{"formula": "amorphous InGaZnO₄ (a-InGaZnO₄)", "case": "O atom (bonded to 1 In and 2 Ga; 2.78 Å from the defect) at an O vacancy (charge 0; the missing O was bonded to 1 Ga and 3 Zn; nearest metals Ga at 1.5 Å, Zn at 1.5 Å, Zn at 2.6 Å, Zn at 2.7 Å and Ga at 3.6 Å)", "xc": "LAK on r2SCAN geometries", "remark": "such values missed their lab check; a learned potential made the glass", "¹⁷O quadrupolar coupling constant C_Q [MHz]": 5.07}